Calculated properties

A germanium substitutional on nitrogen (GeN) (next to 2 In and 4 Sc) in InN4Sc3 (Cmmm, orthorhombic) (1 in every 16 substituted) was studied in SevenNet-0 (machine-learned potential), where its substitution energy equals 5.21 eV.

the (0001) In3Ni2 surface (P-3m1, trigonal) (thickness t = 16.1 Å) was studied in DFT-PBE, where its theoretical band gap equals 0.00 eV.

Within DFT (r2SCAN), the (11-20) AlN4Sc3 surface (R-3m, rhombohedral) (thickness t = 4.7 Å) is found to have an electron affinity of 3.23 eV.

the (110) zinc-blende tantalum carbide surface (thickness t = 10.2 Å) was studied in PET-OMat-S (machine-learned potential), where its surface energy equals 2.02 J/m². In experiments on TaC (phase not stated), the mean surface energy is 1.29 J/m² (1373 K).

Within PET-OMat-S+D3(BJ) (machine-learned potential), a sheet of Sb2SeTe2 (R3m, rhombohedral) (N = 2 layers) is found to have a cleavage energy of 0.42 J/m².

the (010) PdSSe surface (Pca21, orthorhombic) (thickness t = 17.1 Å) was studied in DFT-PBEsol, where its work function equals 5.06 eV.

Within SCAN, the (001) B33 NiZr surface (thickness t = 6.1 Å) is found to have a density of states within about 0.2 eV of the Fermi level of 0.972 states/eV per atom.

S2SeTeZn4 (Pmm2, orthorhombic) (in-plane biaxial strain of -3%, (010)-oriented, i.e. {100} in the tetragonal setting) was studied in DFT-PBE, where its theoretical widest gap near the Fermi level equals 1.153 eV and its theoretical gap between filled and empty levels equals 1.153 eV.

A neutral vacancy on the selenium sublattice (VSe) (site 1 of 3) in Pb4Se5Sn (C2/m, monoclinic) (30-atom simulation cell, with respect to the elemental phases) was studied in DFT-PBEsol, where its formation energy equals 2.14 eV.

strontium nitride iodide (R-3m, rhombohedral) was studied in PBEsol+D3(BJ), where its theoretical band gap equals 1.90 eV.

Within DFT (r2SCAN), a sulfur substitutional on phosphorus (SP) in molybdenum phosphide (P3m1, trigonal) (1 in every 18 substituted) is found to have a lattice constant a of 3.238 Å, a lattice constant c of 3.179 Å, a mean distance from the doped site to its 6 nearest neighbours of 2.454 Å and a change in volume per atom of 0.016 %.

Within DFT-PBE, the (010) GeSiZr2 surface (P21/m, monoclinic) (thickness t = 7.7 Å) is found to have a mean distance to the nearest neighbour of 2.604 Å, a distance between the film's outermost nuclei of 6.095 Å and a shortest distance between two atoms of 2.423 Å.

Ga3In5S4Se2Te2 (P3m1, trigonal) was studied in PET-OMAD-S+D3(BJ) (machine-learned potential), where its elastic constant C44 equals 15.71 GPa and its highest zone-centre vibration of the computed cell equals 288.8 cm⁻¹.

Within DFT (r2SCAN), Ge16Sb2Si15Sn3 (Cm, monoclinic) (pair in the close arrangement) is found to have a theoretical gap between filled and empty levels of 0.000 eV.

B4NbTi (Immm, orthorhombic) was studied in DFT-PBE, where its formation energy equals -0.89 eV per atom.

the (10-10) FeMnTe2 surface (P-3m1, trigonal) (thickness t = 7.0 Å) was studied in AM05, where its work function equals 4.35 eV.